DFT results

Q: What does HSE06 give for the Cd_Ga–In_Ga complex in wurtzite gallium mononitride [#186] (charge +1, spin 1, about C1 symmetry, nucleus: Ga with 4 N at 1.93 to 1.96 Å, 1.96 Å from the atom with the most spin)?
A: The ⁶⁹Ga nuclear quadrupole coupling eQV_zz/h is 14.2 MHz, the ηQ is 0.02, the spin-up minus spin-down electron count in the atom's Voronoi cell is -0.003 electrons, the net s-electron spin within the atom's projector augmented-wave sphere is -0.005 electrons, the p contribution to the site's PAW-sphere spin magnetisation is -0.004 electrons and the atomic d spin population ρd (PAW sphere) is 0.008 electrons.

Task: estimate the PBEsol on HSE06 geometries result for the Hf_Ga–Li_Ga complex in β-gallium sesquioxide [#12] (charge +1, spin 1, on the Ga site with 4 O at a mean 1.84 Å and the Ga site with 6 O at a mean 2.00 Å, about C1 symmetry, nucleus: Ga with 6 O at 1.93 to 2.06 Å, 2.01 Å from the atom with the most spin).
Answer: ⁶⁹Ga nuclear quadrupole coupling eQV_zz/h 10.6 MHz and spin-up minus spin-down electron count in the atom's Voronoi cell -0.006 electrons